Compound & Symmetry & Case & Functional & Remark & Energy of formation [eV] \\
\hline
rhombohedral In3Sn3Se8 & No. 166 & Sn_Se^{0} defect (next to 2 In and 2 Sn), pure-element reservoirs, 28-atom supercell & DFT-r2SCAN & - & 0.34 \\
monoclinic Ga6AlBAs8 & No. 6 & As_Al^{0} defect, pure-element reservoirs, 64-atom supercell & DFT-HSE06 & doubtful: it includes the strain energy of another functional's geometry & 3.20 \\
trigonal RbNiInCl6 & No. 149 & Cl_i^{0} defect, pure-element reservoirs, 27-atom supercell & DFT (LDA) & doubtful: it includes the strain energy of another functional's geometry & 0.25 \\
orthorhombic Rh5Ga2Ge & No. 55 & Ga_Rh^{0} defect (next to 4 Ga, 1 Ge and 8 Rh), pure-element reservoirs, 32-atom supercell & DFT-HSE06 & doubtful: it includes the strain energy of another functional's geometry & -0.17 \\
monoclinic ordered Sn1.5Si1.5N4 & No. 5 & V_N^{0} defect (site 1 of 4), pure-element reservoirs, 28-atom supercell & SevenNet-l3i5+D3(BJ) (machine-learned potential) & - & 1.42 \\
tetragonal YbMnSb2 & No. 129 & V_Sb^{0} defect (8-fold site), pure-element reservoirs, 32-atom supercell & MS1 & doubtful: it includes the strain energy of another functional's geometry & 0.61 \\
triclinic CaAu10Cu2 & No. 2 & N_i^{0} defect, pure-element reservoirs, 26-atom supercell & DFT-r2SCAN & - & 2.34 \\
orthorhombic MgB2C2 & No. 58 & V_C^{0} defect, pure-element reservoirs, 60-atom supercell & MS1 & doubtful: it includes the strain energy of another functional's geometry & 4.85 \\
monoclinic AlB3N3As & No. 6 & V_N^{0} defect (site 2 of 3), pure-element reservoirs, 32-atom supercell & DFT-r2SCAN & - & 3.58 \\
orthorhombic ordered Zr0.75Ti0.25N & No. 65 & V_Ti^{0} defect, pure-element reservoirs, 32-atom supercell & DFT-HSE06 & doubtful: it includes the strain energy of another functional's geometry & 2.57 \\
Zn2SSe & Pmc21 & neutral Se vacancy (site 2 of 2), 32-atom cell, from the pure elements & PET-OMat-S (machine-learned potential) & - & 3.18 \\
HfZrSn2S8 & P2/m & neutral Cu interstitial, 24-atom cell, from the pure elements & r2SCAN+D3(BJ) & - & -0.41 \\